Simulation summary

1. hydrogen-passivated Si(100)-2×1 surface with one H bonded to each dimer Si atom, reaction Si-H* + InCl3 → Si-InCl2* + HCl (ligand exchange on a hydrogen-ended surface), simulation cell of area 1.18 nm²: HSE06-D3(BJ)//r2SCAN+rVV10 with a ωB97M-V cluster correction (remark: not checked against measurements; other bonds change too) overall reaction energy ΔE (isolated reactants → isolated products) -0.06 eV, ΔE$_{rxn}$ from separated reactants to products still adsorbed on the surface -0.45 eV, desorption energy of the gas-phase product 0.39 eV
2. the reaction cyclo[C(CHCH3)CHCHCHCH]* → cyclo[C(CHCH2)CHCHCHCH]* + H* on Rh(100): optB88-vdW//rev-vdW-DF2 (remark: not checked against measurements) reaction energy for separately adsorbed reactants and products -0.26 eV
3. Ir(CO)(ads) → Ir(ads) + CO(ads) on Ir(100): rev-vdW-DF2 (remark: this method puts whole depositions too far uphill) reaction energy for separately adsorbed reactants and products -0.05 eV
4. surface dissociation step Hf(NH$_3$)Br* + * → Hf(NH$_2$)Br* + H* on Hf/N-terminated HfN(100): rev-vdW-DF2 (remark: this method puts whole depositions too far uphill) reaction energy for separately adsorbed reactants and products -1.80 eV
5. hydrogen-covered germanium (111) surface, reaction GeCl4(g) + H* → GeCl3* + HCl(g) (exchange with a surface group; the two bonds swap partners) at a surface Ge atom, surface supercell of 1.25 nm²: r2SCAN+rVV10 (remark: not checked against measurements) reaction energy ΔE, separated reactants → separated products -0.39 eV
6. CH$_3$OH* dissociation into CH$_3$* and OH* on F-precovered Ru(0001) (11.8 F/nm²), A = 1.02 nm²: r2SCAN+rVV10//rev-vdW-DF2 (remark: not checked against measurements) reaction energy for separately adsorbed reactants and products 0.97 eV
7. step cyclo[CH(SiH$_3$)CHCHCHCH]* → (C5H5)* + SiH$_3$* on Ni/Si-terminated NiSi(010) (axes b < a < c): RPBE//rev-vdW-DF2 (remark: not checked against measurements; a pose with a barely broken bond is lower) reaction energy for separately adsorbed reactants and products -0.20 eV
8. (110) face of molybdenum with 0.5 monolayer of atomic oxygen in a (2×1) superstructure on threefold-coordinated hollow sites, reaction Hf(NMe2)4 → Hf(NMe2)3* + NMe2* (dissociative adsorption), surface supercell of 1.12 nm²: r2SCAN+rVV10 (remark: not checked against measurements) energy of the product relative to the separated reactants -3.51 eV, ΔE$_{rxn}$ from the separated reactants to the product, at the most favourable site found -3.79 eV
9. dissociation of adsorbed Si$_2$H$_6$ into 2 SiH$_3$* on Si-terminated CoSi$_2$(111) precovered with 6.3 CH$_2$CHCH$_2$ nm⁻², A = 1.12 nm²: rev-vdW-DF2 (remark: not checked against measurements; the surface itself rearranges; the layer rearranges into a higher form than its reference, and a lower one may exist; the search may have missed a lower arrangement of the layer) reaction energy for separately adsorbed reactants and products 0.93 eV
10. otherwise clean Si(001)-(2×1) surface, reaction CH3* + H* → CH4(g) (recombinative desorption) at facing atoms of two dimer rows (Ge-CH3 and Ge-H), surface supercell of 2.36 nm²: r2SCAN+rVV10 (remark: not checked against measurements; a bare dimer is flat rather than buckled in some state; a state with two lone dangling bonds may have a lower, spin-polarized form; its electronic state is in doubt) E$_{rxn}$, adsorbed final state, no desorption 1.14 eV
11. reaction Al(N(CH3)2)(Cp)* → Al(N(CH3)2)* + (Cp)* on Al/Cu-terminated θ-CuAl2(101): r2SCAN+rVV10//rev-vdW-DF2 (remark: this method puts whole depositions too far uphill) reaction energy for separately adsorbed reactants and products 0.13 eV